[r²SCAN] amorphous InGaZnO4 of low density (5.24 g/cm³), In atom (bonded to 6 O at 2.12 to 2.36 Å), defect-free, quenched sample 2 (remark: such values missed their lab check, which had only other elements; a learned potential made the glass): ¹¹⁵In NMR quadrupolar coupling parameter C_Q = 99 MHz, EFG tensor asymmetry = 0.84
[HSE06 on r2SCAN geometries] amorphous 4:1:1 indium-gallium-zinc oxide, In atom (bonded to 6 O at 2.07 to 2.33 Å), non-defective cell, melt-quench realization 3 (remark: such values missed their lab check, which had only other elements; a learned potential made the glass): ¹¹⁵In NMR quadrupolar coupling parameter C_Q = 210 MHz
[HSE06 on r2SCAN geometries] amorphous 1:1:4 indium-gallium-zinc oxide, In atom (bonded to 6 O; to 5 O without the defect; 3.14 Å from the defect) at an O vacancy (charge +2; the missing O was bonded to 2 Ga and 1 Zn; nearest metals Zn at 2.6 Å, Ga at 3.0 Å, Zn at 3.1 Å, Ga at 3.1 Å and In at 3.1 Å) (remark: such values missed their lab check, which had only other elements; a learned potential made the glass; includes a lasting rearrangement of the glass): ¹¹⁵In NMR quadrupolar coupling parameter C_Q = 274 MHz
[r²SCAN] amorphous 3:1:1 indium-gallium-zinc oxide, In atom (bonded to 5 O; 3.10 Å from the defect) at interstitial H (charge -1; as H on metal; nearest metals In at 1.7 Å, In at 2.1 Å, In at 3.1 Å, In at 3.5 Å and Ga at 4.0 Å) (remark: such values missed their lab check, which had only other elements; a learned potential made the glass; usually not the lowest form at this charge; includes a lasting rearrangement of the glass): ¹¹⁵In NMR quadrupolar coupling parameter C_Q = 270 MHz, EFG tensor asymmetry = 0.48
[LAK on r2SCAN geometries] amorphous In-Ga oxide (In:Ga = 3:1), In atom (bonded to 5 O; 3.94 Å from the defect) at interstitial H (charge +1; as a hydroxyl; nearest metals In at 2.6 Å, In at 2.7 Å, In at 2.8 Å, Ga at 2.9 Å and In at 3.5 Å) (remark: such values missed their lab check, which had only other elements; a learned potential made the glass): ¹¹⁵In NMR quadrupolar coupling parameter C_Q = -153 MHz
[r²SCAN] amorphous In-Ga-Zn oxide (In:Ga:Zn = 4:2:3), In atom (bonded to 7 O; to 6 O without the defect; 2.84 Å from the defect) at interstitial H (charge +1; as a hydroxyl; nearest metals In at 2.7 Å, Ga at 2.7 Å, In at 2.8 Å, In at 2.8 Å and Ga at 3.2 Å) (remark: such values missed their lab check, which had only other elements; a learned potential made the glass): ¹¹⁵In NMR quadrupolar coupling parameter C_Q = -203 MHz, EFG tensor asymmetry = 0.66
[LAK on r2SCAN geometries] amorphous In-Ga-Zn oxide (In:Ga:Zn = 10:1:1), In atom (with a share of the trapped electrons; neighbours O at 2.11, 2.15, 2.16 and 2.16 Å; nearest metal In at 3.05 Å; 1.97 Å from the defect) at an O vacancy (charge 0; the missing O was bonded to 4 In; nearest metals In at 2.0 Å, In at 2.0 Å, In at 2.5 Å, In at 3.0 Å and Zn at 3.4 Å) (remark: such values missed their lab check, which had only other elements; a learned potential made the glass; it may ionize in a larger cell): ¹¹⁵In NMR quadrupolar coupling parameter C_Q = -173 MHz, EFG tensor asymmetry = 0.71
[HSE06 on r2SCAN geometries] amorphous In-Ga-Zn oxide (In:Ga:Zn = 3:1:2), In atom (bonded to 6 O; 2.74 Å from the defect) at an O vacancy holding two H (charge +2; as one H on metal and a hydroxyl; the missing O was bonded to 2 In, 1 Ga and 1 Zn; nearest metals In at 2.0 Å, In at 2.2 Å, Ga at 2.2 Å, Zn at 2.9 Å and Ga at 3.4 Å) (remark: such values missed their lab check, which had only other elements; a learned potential made the glass): ¹¹⁵In NMR quadrupolar coupling parameter C_Q = 237 MHz
[HSE06 on r2SCAN geometries] amorphous 2:1:1 indium-gallium-zinc oxide, In atom (bonded to 5 O and 1 H; to 6 O without the defect; 2.07 Å from the defect) at an O vacancy holding one H (charge +1; as H on metal; the missing O was bonded to 2 In and 1 Ga; nearest metals In at 2.1 Å, In at 2.1 Å, Ga at 2.8 Å, Zn at 3.7 Å and Ga at 3.9 Å) (remark: such values missed their lab check, which had only other elements; a learned potential made the glass; includes a lasting rearrangement of the glass): ¹¹⁵In NMR quadrupolar coupling parameter C_Q = 184 MHz
[LAK on r2SCAN geometries] amorphous indium-gallium oxide (1:1 In:Ga), In atom (bonded to 7 O at 2.05 to 2.42 Å), non-defective cell, melt-quench realization 1 (remark: such values missed their lab check, which had only other elements; a learned potential made the glass): ¹¹⁵In NMR quadrupolar coupling parameter C_Q = -315 MHz
[r²SCAN] amorphous 1:2:1 indium-gallium-zinc oxide, In atom (with a share of the trapped electrons; neighbours O at 2.09, 2.10, 2.17 and 2.62 Å; nearest metal In at 2.73 Å; 3.89 Å from the defect) at an O vacancy holding one H (charge -1; as H on metal; the missing O was bonded to 1 Ga and 3 Zn; nearest metals Zn at 1.7 Å, Zn at 1.8 Å, Zn at 2.3 Å, Ga at 2.8 Å and In at 3.5 Å) (remark: such values missed their lab check, which had only other elements; a learned potential made the glass; metals trap two of the electrons, and in HSE06 such forms are almost never as stable as charge +1): ¹¹⁵In NMR quadrupolar coupling parameter C_Q = 339 MHz, EFG tensor asymmetry = 0.83
[r²SCAN] amorphous In2O3, In atom (neighbours O at 2.08, 2.17, 2.24, 2.30 and 2.62 Å; H at 1.81 Å; nearest metal In at 3.21 Å; 1.81 Å from the defect) at an O vacancy holding one H (charge +1; as H on metal; the missing O was bonded to 4 In; nearest metals In at 2.0 Å, In at 2.5 Å, In at 2.6 Å, In at 3.0 Å and In at 3.7 Å) (remark: such values missed their lab check, which had only other elements; a learned potential made the glass): ¹¹⁵In NMR quadrupolar coupling parameter C_Q = 271 MHz, EFG tensor asymmetry = 0.67
[HSE06 on r2SCAN geometries] amorphous 1:1:2 indium-gallium-zinc oxide, In atom (bonded to 5 O; 3.29 Å from the defect) at interstitial H (charge -1; as a hydroxyl; nearest metals Zn at 2.3 Å, Zn at 2.3 Å, Ga at 2.5 Å, Ga at 2.8 Å and In at 3.0 Å) (remark: such values missed their lab check, which had only other elements; a learned potential made the glass; metals trap two of the electrons, and in HSE06 such forms are almost never as stable as charge +1): ¹¹⁵In NMR quadrupolar coupling parameter C_Q = -167 MHz
[LAK on r2SCAN geometries] amorphous 5:1:3 indium-gallium-zinc oxide, In atom (bonded to 5 O; to 6 O without the defect; 2.49 Å from the defect) at an O vacancy (charge 0; the missing O was bonded to 2 In, 1 Ga and 1 Zn; nearest metals Ga at 1.7 Å, Zn at 1.7 Å, In at 2.5 Å, In at 3.0 Å and Ga at 3.5 Å) (remark: such values missed their lab check, which had only other elements; a learned potential made the glass): ¹¹⁵In NMR quadrupolar coupling parameter C_Q = -151 MHz
[LAK on r2SCAN geometries] amorphous indium-zinc oxide (1:5 In:Zn), In atom (bonded to 5 O; 2.68 Å from the defect) at interstitial H (charge -1; as H on metal; nearest metals Zn at 1.7 Å, Zn at 1.7 Å, In at 2.7 Å, In at 3.0 Å and Zn at 3.0 Å) (remark: such values missed their lab check, which had only other elements; a learned potential made the glass; usually not the lowest form at this charge): ¹¹⁵In NMR quadrupolar coupling parameter C_Q = 292 MHz
[r²SCAN] amorphous 2:1:3 indium-gallium-zinc oxide, In atom (bonded to 6 O at 2.08 to 2.43 Å), non-defective cell, melt-quench realization 1 (remark: such values missed their lab check, which had only other elements; a learned potential made the glass): ¹¹⁵In NMR quadrupolar coupling parameter C_Q = -214 MHz, EFG tensor asymmetry = 0.77
[r²SCAN] amorphous In-Ga-Zn oxide (In:Ga:Zn = 5:1:6), In atom (bonded to 5 O; 3.33 Å from the defect) at an O vacancy holding two H (charge 0; as two H on metals; the missing O was bonded to 1 In and 3 Zn; nearest metals Zn at 1.9 Å, Zn at 1.9 Å, In at 2.1 Å, Zn at 2.2 Å and In at 3.6 Å) (remark: such values missed their lab check, which had only other elements; a learned potential made the glass): ¹¹⁵In NMR quadrupolar coupling parameter C_Q = -88 MHz, EFG tensor asymmetry = 0.24
[HSE06 on r2SCAN geometries] amorphous In-Ga-Zn oxide (In:Ga:Zn = 2:2:1), In atom (bonded to 5 O at 2.02 to 2.27 Å) (the lower in coupling of 2 such), defect-free, quenched sample 4 (remark: such values missed their lab check, which had only other elements; a learned potential made the glass): ¹¹⁵In NMR quadrupolar coupling parameter C_Q = 160 MHz